MnS6F2 [C2/m], sheet, 2 layers
functional: DFT (LDA)
remark: not the ground state
EA: 4.38 eV

InSiTe₃, sheet
functional: HISS
EA: 4.25 eV

Cs₂PdS₂ [Immm], (010) facet, 14.7 Å thick film
functional: DFT (LDA)
EA: 3.04 eV

barium zincate [Pnma], (100) facet, 9.0 Å thick film
functional: PBEsol+D3(BJ)
EA: 0.84 eV

chalcopyrite silver thiogallate [I4̄2d], (110) facet, 16.0 Å thick film
functional: DFT-r2SCAN
EA: 4.21 eV

Cu2HgSiS3Se [Cm], (010) surface, 7.8 Å film
functional: DFT-r2SCAN
EA: 4.47 eV

C₃NH₅Br, sheet
functional: PBEsol+D3(BJ)
EA: 2.93 eV

K₂SrZn₂S₄ [C2/m], (010) facet, 8.0 Å thick film
functional: DFT-PBEsol
EA: 2.70 eV

YTlSSe [P6₃mc], (112̄0) facet, 6.0 Å thick film
functional: DFT-PBEsol
EA: 2.90 eV

Si [P21/m], (110) surface, 9.7 Å film, hydrogen-capped
functional: DFT-PBEsol
EA: 3.71 eV

Ba₃In₂Ge₄ [C2/m], (110) facet, 8.4 Å thick film
functional: r2SCAN+SOC
EA: 2.62 eV

Hf₃ZrSeTe₇, sheet
functional: r2SCAN+rVV10
EA: 4.85 eV

CdSnZnO₃ [P2₁/m], (010) facet, 6.6 Å thick film
functional: TM
EA: 3.97 eV

sodium monophosphide [P2₁2₁2₁], (001) facet, 10.0 Å thick film
functional: r2SCAN+rVV10
EA: 1.28 eV

BaSiTe3 [P-1], (100) surface, 5.6 Å film
functional: DFT-HSE06
EA: 3.36 eV

Sc₄N₂Se₃ [C2/m], (010) facet, 5.5 Å thick film
functional: DFT (LDA)
EA: 4.01 eV

KTlSe2 [I4/mcm], (100) surface, 12.0 Å film
functional: DFT-PBEsol
EA: 4.32 eV

PbBiO₂F [P2₁/m], (100) facet, 12.3 Å thick film
functional: MS-B86bl
EA: 2.29 eV

antifluorite rubidium monoxide [Fm3̄m], (110) facet, 4.7 Å thick film
functional: DFT-PBEsol
EA: 1.22 eV

tin sesquioxide [R3̄], sheet, number of layers: 2
functional: sX-LDA
EA: 2.64 eV

AcOH [F4̄3m], (110) facet, 4.1 Å thick film
functional: DFT-HSE06
EA: 0.92 eV

BiSbTe₂Se, sheet
functional: DFT-PBEsol
EA: 4.64 eV

MgCdTe2 [Cm], (010) surface, 11.4 Å film
functional: HSE03
EA: 3.46 eV

Bi₂Sb₂Se₃Te₃ [P2/m], sheet, number of layers: 2
functional: rVV10
EA: 5.07 eV

BaLa2SnO6 [P21/c], (001) surface, 4.4 Å film
functional: DFT-PBEsol
EA: 1.48 eV

Ag₂SnS₂Te [Cmc2₁], (100) facet, 12.3 Å thick film
functional: GAM
EA: 4.02 eV

CaMnF6 [C2/m], (010) surface, 8.6 Å film
functional: r2SCAN+rVV10
EA: 6.11 eV

RbZnP [P-6m2], (11-20) surface, 10.1 Å film
functional: DFT-PBEsol
EA: 2.35 eV

NaTaBr₆ [C2/m], sheet, number of layers: 1
functional: HISS+SOC
EA: 4.76 eV

lead polonide [Fm3̄m], (110) facet, 13.9 Å thick film
functional: DFT-PBEsol
EA: 4.23 eV

NbVO5 [P21/m], (010) surface, 5.5 Å film
functional: r2SCAN+D3(BJ)
EA: 4.94 eV

Pb₂SnSe₃ [Cmmm], (010) facet, 9.1 Å thick film
functional: r2SCAN+rVV10
EA: 3.81 eV